Calculations on NiAs-type PtSn (-2% [11-20] uniaxial strain) with MACE-MPA-0 (machine-learned potential) yield a strain energy E_s of 1.926 meV/atom and a uniaxial stress (+ tensile, − compressive) of -1.426 GPa.

Calculations on Hf2Zr3O10 (I4/mmm) (+3% biaxial strain in the (001) plane, other dimensions held) with MACE-MPA-0 (machine-learned potential) yield a strain energy E_s of 36.75 meV/atom and an average in-plane stress (tensile positive) of 16.54 GPa.

With PET-OMAD-S+D3(BJ) (machine-learned potential), we obtain for NaLaTi2O6 (sodium lanthanum titanium oxide) (P4/mmm) (+1.6% [110] uniaxial strain) a strain energy E_s of 2.314 meV/atom and a uniaxial stress (+ tensile, − compressive) of 3.827 GPa.

With GFN1-xTB (tight binding), we obtain for Al3InP4 (Amm2) (+2.25% uniaxial strain along [100], other dimensions held) a strain energy E_s of 4.071 meV/atom and a uniaxial stress (+ tensile, − compressive) of 2.479 GPa.

With PET-MAD-S 1.6+D3(BJ) (machine-learned potential), we obtain for BiIr2NbS8 (bismuth iridium niobium sulfide) (Pmn21) (biaxially strained by +2% in the (001) plane, cell otherwise fixed) a strain energy E_s of 8.406 meV/atom and an average in-plane stress (tensile positive) of 3.159 GPa.

Calculations on YZnPO (R-3m) (under biaxial strain of -0.8% in the (10-10) plane) with PET-OMAD-S (machine-learned potential) yield a strain energy E_s of 1.252 meV/atom and an average in-plane stress (tensile positive) of -1.599 GPa.

Calculations on InAlPSb (Pmm2) (+1.2% [001] uniaxial strain) with PBEsol+D3(BJ) yield a strain energy E_s of 0.638 meV/atom and a uniaxial stress (+ tensile, − compressive) of 0.653 GPa.

Calculations on ZnSiO3 (C2/m) (+2% [010] uniaxial strain) with rigid-ion Morse (force field) (remark: doubtful: it relaxed to a cell whose proportions differ from the given one's by over 8%) yield a strain energy E_s of 2.308 meV/atom and a uniaxial stress (+ tensile, − compressive) of 3.422 GPa.